C6H7NO2 in P-1 / r2SCAN+rVV10 / average partial charge on carbon by Bader partitioning: 0.35 e / average partial charge on hydrogen by Bader partitioning: 0.24 e / average partial charge on oxygen by Bader partitioning: -1.20 e / average partial charge on nitrogen by Bader partitioning: -1.33 e
Fe1 Pt1 V6 in Pm-3 / r2SCAN / bulk modulus: 212 GPa
C13H11N3O3 in Pc / r2SCAN+rVV10 / second-order elastic constant C11: 20.6 GPa / second-order elastic constant C12: 16.2 GPa / second-order elastic constant C13: 14.0 GPa / second-order elastic constant C22: 20.6 GPa / second-order elastic constant C23: 10.6 GPa / second-order elastic constant C33: 20.3 GPa
Al1 Cu1 Ni4 in P-1 / r2SCAN / NN Ni–Al separation: 2.42 Å / nearest-neighbour spacing d(Ni–Ni): 2.43 Å / nearest-neighbour spacing d(Cu–Cu): 2.45 Å